Simulation summary

formula, system, functional, remark, dissociation energy at 0 K [eV]
I⁻ + WI4 dissociation channel of isolated WI5⁻, -, ωB97M-V//ωB97X-D3(BJ), not checked against measurements, 1.99
gas-phase dissociation InMe2(OMe)⁻ → InMe2⁻ + OCH3, -, ωB97M-V//ωB97X-D3(BJ), not checked against measurements, 2.61
gas-phase dissociation Rh(Me-amd)⁻ → Rh⁻ + Me-amd, "Me-amd: N,N'-dimethylacetamidinato", ωB97M-V//ωB97X-D3(BJ), not checked against measurements; a ground state's spin is unsure; an atom's spin-orbit lowering may be too small, 2.28
O atom loss from gas-phase ZrOI2⁻ to give ZrI2⁻, -, ωB97M-V//ωB97X-D3(BJ), not checked against measurements; a ground state's spin is unsure, 8.12
Al-atom loss from Al(CF3)⁻ to give CF3⁻ in the gas phase, -, ωB97M-V//ωB97X-D3(BJ), not checked against measurements, 1.89
the gas-phase dissociation AsHF2⁻ → AsHF⁻ + F, -, ωB97M-V//ωB97X-D3(BJ), not checked against measurements, 4.21
the gas-phase dissociation InMe2(OPh)⁺ → InMe(OPh) + CH3⁺, -, ωB97M-V//ωB97X-D3(BJ), not checked against measurements, 5.34
the gas-phase dissociation SnMe2(OH)2⁺ → SnMe2(OH)⁺ + OH, -, ωB97M-V//ωB97X-D3(BJ), not checked against measurements, 1.10